Computed values

Mo monomer on Al(111) with a quarter of the first-layer atoms replaced by Ga by r2SCAN+rVV10 (remark: not checked against measurements; the adatom is metastable, as it's lower once it enters or rearranges the surface; functionals disagree on its spin; the added element's arrangement is assumed) => hopping barrier along the easiest diffusion direction 0.143 eV, Ea (exchange mechanism, adatom with surface atom) 0.071 eV
a single W adatom on one layer of pseudomorphic Ru on Cu(111) by r2SCAN+rVV10 (remark: not checked against measurements; the adatom is metastable, as it's lower once it enters or rearranges the surface; it may sink or react before it hops; the adatom is partly embedded, or the surface buckles under it; the slab's magnetism may be an artefact; the added element's arrangement is assumed) => hopping barrier along the easiest diffusion direction 0.790 eV, Ea (exchange mechanism, adatom with surface atom) 0.936 eV
lone Si ad-atom on Pt(111) by GGA-PBEsol (remark: the same calculation in r2SCAN+rVV10 missed its lab check on barriers) => hopping barrier along the easiest diffusion direction 0.343 eV
a single Sn adatom on monolayer 1T-PtS2 by HSE06//r2SCAN+rVV10 (remark: the same calculation in r2SCAN+rVV10 missed its lab check on barriers; the program warned about an electronic state; may depend on the cell and k-mesh; assumes that the spin changes freely along the path) => hopping barrier along the easiest diffusion direction 0.214 eV